First-principles data

Crystal & Space group & System & Functional & Remark & Result \\
\hline
fcc Pt & - & vacancy-mediated Zn diffusion on the Pt sublattice, path: the lowest for long-range travel & PBEsol & a rival form or path lies close; this method missed its lab check & migration volume (positive if pressure raises the barrier) 3.0 Å³; slope of the migration barrier with tensile biaxial strain in the (111) plane (minimum over orientations) -63 meV/%; slope of the migration barrier with tensile biaxial strain in the (111) plane (maximum over orientations) -21 meV/%; slope of the migration barrier with tensile strain under uniaxial stress along [100] (minimum over orientations) -105 meV/%; slope of the migration barrier with tensile strain under uniaxial stress along [100] (maximum over orientations) 47 meV/% \\
MoO2Br2* → MoOBr2* + O* on Mo(321) already carrying 16.2 × 10¹⁴ B adatoms/cm² & - & surface cell area 1.11 nm² & harmonic transition-state theory on rev-vdW-DF2 & this method missed its lab check on clean surfaces' barriers; it may split as it lands; the barrier may be too high, as the path starts above the reactants' lowest state; the surface itself rearranges; the layer rearranges into a higher form than its reference, and a lower one may exist; the search may have missed a lower arrangement of the layer; a lower path, on which other bonds change too, may exist; may be too fast, as any rise to the separated fragments isn't counted; further bonds break past the saddle & log10 of the forward rate constant in s⁻¹ (200 °C) 3.8; log10 of the forward rate constant in s⁻¹ (300 °C) 5.5; log10 of the forward rate constant in s⁻¹ (400 °C) 6.7 \\
zinc-blende Ge0.5Si0.5 & - & W_Ge center, ordered host, 1×10²⁰ defects per cm³ in charge state -2, excluding free-carrier scattering & r2SCAN + T-matrix and Boltzmann transport & this method missed its lab check on dopants that give free carriers; the real, disordered material conducts heat much less well & mean phonon-defect scattering rate from the mass change alone (0.5 THz) 0.024 ns⁻¹; mean phonon-defect scattering rate from the mass change alone (1 THz) 0.50 ns⁻¹; mean phonon-defect scattering rate from the mass change alone (1.5 THz) 4.5 ns⁻¹; mean phonon-defect scattering rate from the mass change alone (2 THz) 53 ns⁻¹; mean phonon-defect scattering rate from the mass change alone (3 THz) 56 ns⁻¹; mean phonon-defect scattering rate from the mass change alone (4 THz) 36 ns⁻¹ \\
an isolated pair of neutral La and Pb atoms & - & lowest electronic state found, spin-unrestricted & scalar-relativistic r2SCAN & - & expectation value of S² (1.5 Å apart) 0.76; expectation value of S² (1.6 Å apart) 0.76; expectation value of S² (1.8 Å apart) 0.76; expectation value of S² (2 Å apart) 0.76; expectation value of S² (2.2 Å apart) 0.76; expectation value of S² (2.4 Å apart) 0.77 \\
non-crystalline In-Zn oxide of metal composition In:Zn = 2:1 & - & O atom (bonded to 3 In; 2.95 Å from the defect) at an O vacancy with one H 2.8 Å away (charge -1; as H on metal; the missing O was bonded to 3 In; the metals nearest to the vacant site are In at 1.4 Å, Zn at 2.0 Å, Zn at 2.4 Å, In at 2.5 Å and Zn at 3.2 Å) & HSE06 on r2SCAN geometries & such values missed their lab check; a learned potential made the glass; the structure isn't a minimum in HSE06; it may ionize in a larger cell; metals trap two of the electrons, and in HSE06 such forms are almost never as stable as charge +1 & quadrupole coupling C_Q of ¹⁷O 5.09 MHz \\
non-crystalline In-Zn oxide of metal composition In:Zn = 1:5 & - & O atom (of a hydroxyl; neighbours Zn at 1.97 Å (which has 4 O), Zn at 2.01 Å (4 O), Zn at 2.02 Å (4 O); H at 1.032 Å; 1.03 Å from the defect) at interstitial H (charge +1; as a hydroxyl; nearest metals Zn at 2.3 Å, Zn at 2.3 Å, Zn at 2.6 Å, Zn at 2.6 Å and Zn at 2.7 Å) & LAK on r2SCAN geometries & such values missed their lab check; a learned potential made the glass & quadrupole coupling C_Q of ¹⁷O 3.40 MHz; field-gradient asymmetry η 0.85 \\
monoclinic HfO2 & - & H_i-V_O pair, O sublattice position coordinated by 3 Hf atoms, mean separation 2.08 Å, total spin magnetization 1 μB (charge state 0), 0 μB (charge state -1), metastable state of the -1 defect & HISS & one charge is never the lowest (negative U); such values missed their lab check & relaxation energy (charge 0, from the geometry of charge -1) 1.77 eV; relaxation energy (charge -1, from the geometry of charge 0) 1.12 eV \\
Si–O scission in SiO2 by NH2OH(aq) (attacking atom: O, cluster model: Si(OSiH3)2F-OSiH3) & - & 3 added explicit waters, c(etchant) = 1 mol/L, along the associative path & LC-ωPBE-D3(BJ)/SMD//B3LYP-D4 & this method missed its lab check & Gibbs energy barrier at 25 °C (largest rise from the reactants or any minimum reached first) 76.0 kJ/mol; log10 of the Eyring rate per bond in s⁻¹ (25 °C, 1 mol/L of etchant) -0.5 \\
non-crystalline In-Ga oxide of metal composition In:Ga = 1:5 & - & Ga atom (bonded to 5 O at 1.82 to 2.17 Å), quenched structure 7, no defects & r2SCAN & such values missed their lab check; a learned potential made the glass & quadrupole coupling C_Q of ⁷¹Ga 12.6 MHz; field-gradient asymmetry η 0.41 \\
NiAl & Pm-3m & Nb randomly substituted for Al, 11.8 per 100 lattice sites, i.e. 24% of the Al sublattice, ferromagnetic initialization & LDA on PBEsol geometries & - & mean size of an atom's magnetic moment 0.00 μB; largest size of an atom's magnetic moment 0.00 μB \\
step SiHCl3* → SiHCl2* + Cl* on Cl-precovered CsCl-type RuSi(110) (Ru/Si termination, 7.2 Cl nm⁻²) & - & surface cell area 0.97 nm² & harmonic transition-state theory on optB88-vdW//rev-vdW-DF2 & the same calculation in rev-vdW-DF2 missed its lab check on clean surfaces' barriers; the layer rearranges into a higher form than its reference, and a lower one may exist; an adsorbed state may be short-lived; the surface itself rearranges; DFT didn't follow the whole path & log10 of the backward rate constant in s⁻¹ (300 °C, per site at unit coverages) 2.0 \\
single Mg atom adsorbed on Al(111) & - & not reacted with the substrate & RPBE & the same calculation in r2SCAN+rVV10 missed its lab check & binding energy against the free atom (positive if bound) 0.81 eV \\
aqueous conversion of [Hg(C3H3O4)(H2O)4]⁺ (distorted trigonal bipyramidal, singlet, ligand bound by 1 carboxyl O, protonated at carboxyl O) to [Hg(C3H3O4)(H2O)3]⁺ (tetrahedral, singlet, ligand bound by 1 carboxyl O, protonated at carboxyl O) & - & balanced by liquid water; ligand, in any protonation state: malonate & PBE0-D3(BJ)/SMD//B3LYP-D4 with no outer waters & not checked against measurements & standard Gibbs energy change at 25 °C -0.4 kJ/mol \\
a-In–Ga–Zn–O with cation ratio In:Ga:Zn = 10:1:1 & - & O atom (bonded to 2 In and 1 Zn; 3.77 Å from the defect) at an O vacancy holding two H (charge +2; as one H on metal and a hydroxyl; the missing O was bonded to 2 In and 1 Ga; nearest metals Ga at 1.8 Å, In at 2.0 Å, In at 2.3 Å, In at 3.2 Å and In at 3.5 Å) & r2SCAN & such values missed their lab check; a learned potential made the glass & quadrupole coupling C_Q of ¹⁷O 4.02 MHz; field-gradient asymmetry η 0.14 \\
α-quartz SiO2 & - & Sn_Si-F_O pair, charge 0, C1 symmetry, atom: the defect's F, with 1 Si as neighbours & r2SCAN & - & single-atom (Einstein) wavenumber (stiffest axis, with all other atoms held) 720 cm-1; single-atom (Einstein) wavenumber (middle axis, with all other atoms held) 249 cm-1; single-atom (Einstein) wavenumber (softest axis, with all other atoms held) 224 cm-1 \\
F on O's site in amorphous Ga-Zn oxide (Ga:Zn = 2:1) & - & at an O site originally bonded to Ga at 1.84 Å, Ga at 1.86 Å, Ga at 1.89 Å & r2SCAN & a learned potential made the glass; not checked against measurements; one site in one model; a lower form exists & Fermi level, counted upwards from the conduction band minimum, at which the ion takes two electrons and parts into a neutral O vacancy and a distant ion (charge +1) 0.41 eV \\